Q: What does r2SCAN meta-GGA give for the (100) surface of La2Ni4ZnSi3 in P-4m2 (no spin)?
A: The surface energy per unit area is 1.44 J/m².

Task: estimate the r2SCAN+U result for Sc2V2O7 in C2/m.
Answer: ρ 3.60 g/cc

Task: estimate the r2SCAN+rVV10 result for YAsTe in Pnma.
Answer: ρ 6.42 g/cc, energy relative to competing phases -47 meV/atom and atomization energy per atom 4.69 eV atom⁻¹

Task: estimate the HSE06 hybrid DFT result for W2O3(PO4)2 in P21/m.
Answer: theoretical direct gap Eg^dir 3.86 eV and theoretical E_gap with SO coupling 3.82 eV

Task: estimate the RPBE result for HfGa (100) in Pbcm (remark: on (100), C nearest to Ga, O to Hf).
Answer: RPBE activation energy for CO2 dissociation from the gas phase 0.049 eV

Task: estimate the r2SCANh result for the neutral oxygen vacancy in forsterite (Mg2SiO4) in Pnma.
Answer: vacancy-induced change in total magnetic moment 0.00 μB

Q: What does r2SCAN meta-GGA give for Ni3PdSi4 in P21/m?
A: The ΔHf is -0.46 eV atom⁻¹.

Q: What does r2SCAN meta-GGA give for MgNiIn in P6_3/mmc?
A: The magnetic moment per atom is 0.00 μ_B/atom.

Q: What does r2SCAN+rVV10 give for Cd3O2Cl2 in P2_1/c?
A: The bulk modulus B0 is 78 GPa.

Q: What does HSE06 hybrid DFT give for Hg2NpO4 in C2/c?
A: The theoretical direct gap Eg^dir is 3.42 eV.

Task: estimate the r2SCAN+D4 result for Zr3Te2 in I4/mmm.
Answer: elastic shear modulus 34 GPa and Young's modulus E 81 GPa

Q: What does r2SCAN+rVV10 give for ZnHfN2 in Pna2_1?
A: The conduction-band density of states effective mass is 0.49 m_0, the m*_DOS,h is 6.91 m_0, the closest approach in energy of the next band to the lowest conduction band in the vicinity of the CBM is 0.33 eV, the smallest principal value of the conduction-band effective mass tensor is 0.46 m_0, the heaviest principal electron mass is 0.53 m_0 and the splitting between the spin-up and spin-down conduction band minima is 0.00 eV.

Q: What does r2SCAN meta-GGA give for ZrCu in Cm?
A: The elongation of the equilibrium crystal habit is 1.05, the flatness of the equilibrium crystal habit is 1.03, the percentage area of the main crystallographic form in the equilibrium habit is 20 %, the average surface energy of the equilibrium crystal shape is 1.773 J/m², the formation energy ΔEf for a 5 nm crystallite is 0.099 eV atom⁻¹ and the ECS sphericity is 0.95.

Task: estimate the r2SCANh result for Hf8Ge(CN2)3N10 in P-3m1.
Answer: ΔHf -1.18 eV atom⁻¹

Task: estimate the HSE06+TS (on r2SCAN+rVV10's structures) result for Mg2Al2Se5 in P-3m1 (scheme: MBD-FI, parts: layers).
Answer: interlayer binding energy at the HSE06+TS level 20.3 meV Å⁻²

Q: What does r2SCAN+rVV10 give for Ag3Sn2Si3P6 in I-43m?
A: The ρ is 4.96 g/cc, the energy relative to competing phases is -57 meV/atom and the atomization energy per atom is 3.90 eV atom⁻¹.

Q: What does r2SCAN+rVV10 give for Sc6SbSe5 in C2/m?
A: The bulk modulus B0 is 86 GPa.

Q: What does G₀W₀@r2SCAN (with r2SCAN's spin-orbit coupling added) give for Hf2TiO6 in P4_2/mnm?
A: The theoretical offset of the smallest direct gap above the band gap in G0W0 with SOC is 0.02 eV.

Q: What does HSE06 hybrid DFT give for Ca2HoTaO6 in P21/c (remark: 4f levels left out)?
A: The theoretical Eg is 5.72 eV.

Q: What does r2SCAN+rVV10 give for Be2Sn2As3P (11-1) in C2?
A: The electron affinity (semilocal DFT) is 4.18 eV and the VBM depth below vacuum (semi-local functional) is 5.14 eV.

Task: estimate the r2SCAN+U result for CoCO3 in R-3c.
Answer: magnetic moment per atom 0.00 μ_B/atom

Q: What does r2SCAN meta-GGA give for the (131) surface of Hf3PN in Cmcm?
A: The surface energy per unit area is 1.95 J/m².

Task: estimate the r2SCAN meta-GGA result for the (011) surface of Zr3Fe4Si4 in Immm.
Answer: surface energy per unit area 2.03 J/m²

Task: estimate the HSE06 hybrid DFT result for La2ZnPdO6 in R-3.
Answer: minimum vertical separation between the two lowest conduction bands near the CBM (HSE06, up to 5 eV) 1.30 eV